Mg2RuAg (P4/mmm)
functional: HSE06
bulk modulus: 101 GPa

TiMgGa (P63/mmc)
functional: r2SCAN
bulk modulus: 92 GPa